Simulation summary

Task: estimate the WC result for Y2InGaO6 (space group R3, no. 146) (at 16 GPa).
Answer: average electron effective mass 0.36 m_e

Task: estimate the r2SCAN meta-GGA result for Mg2Zn3O5 (space group Cm, no. 8) (+2.4% biaxial strain in the (001) plane, other dimensions held).
Answer: average electron effective mass 0.27 m_e

Q: What does DFT (PBEsol) give for Zn2SSe (space group P3m1, no. 156) (+2.25% biaxial strain in the (0001) plane, other dimensions held)?
A: The average electron effective mass is 0.13 m_e.

Q: What does DFT (PBEsol) give for titanium dioxide (space group P42/nmc, no. 137)?
A: The average electron effective mass is 0.69 m_e.
Measurements on TiO2 (anatase, I41/amd) find an electron mass of 1 m_e (smallest effective mass, slightly oxygen-deficient).

Q: What does GLLB-SC give for Cs2KInI6 (space group Fm-3m) (+2.4% biaxial strain in the (001) plane)?
A: The average electron effective mass is 0.43 m_e.

Q: What does DFT-LDA give for SnGe3O8 (space group C2/m) (+1% uniaxial strain along [001])?
A: The average electron effective mass is 0.23 m_e.

Q: What does revTPSS give for magnesium titanate (space group C2/m, no. 12)?
A: The average electron effective mass is 2.99 m_e.

Q: What does DFT (PBE) give for a nanosheet of CdZnCl4 (+1.2% biaxial strain in its plane)?
A: The average electron effective mass is 0.45 m_e.

Q: What does DFT-LDA give for In2GaAlO6 (space group Cm, no. 8) (+3% biaxial strain in the (001) plane, other dimensions held)?
A: The average electron effective mass is 0.22 m_e.

Q: What does PBE+D3(BJ) give for AuBr (space group P42/ncm) (-2.25% uniaxial strain along [100], other dimensions held)?
A: The average electron effective mass is 0.67 m_e.

Task: estimate the DFT (PBEsol) result for Sr2TiSnO6 (space group P4/mmm, no. 123) (remark: doubtful).
Answer: average electron effective mass 0.63 m_e

Q: What does r²SCAN+rVV10+SOC give for indium monosulfide (space group P63/mmc, no. 194)?
A: The average electron effective mass is 0.17 m_e.
Measurements on InS (orthorhombic, Pnnm) find an electron mass of 0.4 m_e.

Q: What does DFT (PBEsol) give for alpha-silicon nitride (space group P31c, no. 159) (+1.5% biaxial strain in the (0001) plane, other dimensions held)?
A: The average electron effective mass is 0.73 m_e.
As measured, Si3N4 (amorphous) has an electron mass of 0.5 m_e (film, approximate value).

Task: estimate the DFT (PBE) result for SnSi7C8 (space group P3m1, no. 156) (+4.5% shear strain between [11-20] and [0001]).
Answer: average electron effective mass 0.43 m_e

Q: What does PBEsol+D3(BJ) give for InAlPAs (space group Pmm2, no. 25) (+1% uniaxial strain along [100])?
A: The average electron effective mass is 0.10 m_e.

Task: estimate the GFN1-xTB (tight binding) result for WMoS2Se2 (space group P3m1, no. 156).
Answer: average electron effective mass 0.95 m_e